DFT results

- Ta$_{5}$Ti$_{2}$(100) surface (#139), 4.9 Å thick film: r²SCAN avg. NN distance r$_{NN}$ 2.735 angstrom, separation of the film's two opposite outermost atomic planes 3.135 angstrom, minimum nearest-neighbour distance 2.716 angstrom
- TcSrO$_{3}$(100) surface (#12), 12.2 Å thick film: HSE06 avg. NN distance r$_{NN}$ 1.984 angstrom, separation of the film's two opposite outermost atomic planes 9.846 angstrom, minimum nearest-neighbour distance 1.796 angstrom
- In$_{2}$Ti$_{4}$Hf$_{2}$C(101) surface (#139), 19.6 Å thick film: r²SCAN avg. NN distance r$_{NN}$ 2.329 angstrom, separation of the film's two opposite outermost atomic planes 17.87 angstrom, minimum nearest-neighbour distance 2.076 angstrom
- AuAg4, (110) film, about 9 Å thick ({210} on the underlying cubic axes), with In for the outermost Ag: GGA-PBEsol avg. NN distance r$_{NN}$ 2.842 angstrom, out-of-plane distance between the outermost atoms 8.268 angstrom, nearest-neighbor distance between a substituted site and the rest of the film 2.844 angstrom
- AlAsSiS (#156), sheet, 1 layer thick: HSE06+D3 avg. NN distance r$_{NN}$ 2.341 angstrom, out-of-plane distance between the outermost atoms 4.518 angstrom, lattice parameter a 3.626 angstrom
- Pd$_{2}$Pt$_{3}$Fe$_{4}$(001) surface (#12), 7.7 Å thick film: r²SCAN avg. NN distance r$_{NN}$ 2.505 angstrom, separation of the film's two opposite outermost atomic planes 6.287 angstrom, minimum nearest-neighbour distance 2.448 angstrom
- YPd6Zn5 (Cmmm), (010) surface, 18.5 Å film: r²SCAN avg. NN distance r$_{NN}$ 2.651 angstrom, separation of the film's two opposite outermost atomic planes 16.95 angstrom, minimum nearest-neighbour distance 2.607 angstrom
- ordered In$_{0.25}$Al$_{0.75}$As$_{0.25}$Sb$_{0.75}$(010) surface (#8), 6.5 Å thick film: HSE06 avg. NN distance r$_{NN}$ 2.583 angstrom, separation of the film's two opposite outermost atomic planes 5.146 angstrom, minimum nearest-neighbour distance 2.432 angstrom
- AlRu$_{2}$W(110) surface (#225), 6.4 Å thick film: r²SCAN avg. NN distance r$_{NN}$ 2.576 angstrom, separation of the film's two opposite outermost atomic planes 4.737 angstrom, minimum nearest-neighbour distance 2.546 angstrom
- AgPd$_{5}$Sc$_{4}$(110) surface (#123), 7.0 Å thick film: r²SCAN avg. NN distance r$_{NN}$ 2.730 angstrom, separation of the film's two opposite outermost atomic planes 4.719 angstrom, minimum nearest-neighbour distance 2.642 angstrom
- NiFe$_{2}$Mn(100) surface (#139), 6.9 Å thick film: GGA-PBEsol (remark: doubtful) avg. NN distance r$_{NN}$ 2.414 angstrom, separation of the film's two opposite outermost atomic planes 5.422 angstrom, minimum nearest-neighbour distance 2.382 angstrom
- AlGa$_{2}$InIrCa(001) surface (#51), 21.3 Å thick film: r²SCAN avg. NN distance r$_{NN}$ 2.655 angstrom, separation of the film's two opposite outermost atomic planes 19.91 angstrom, minimum nearest-neighbour distance 2.402 angstrom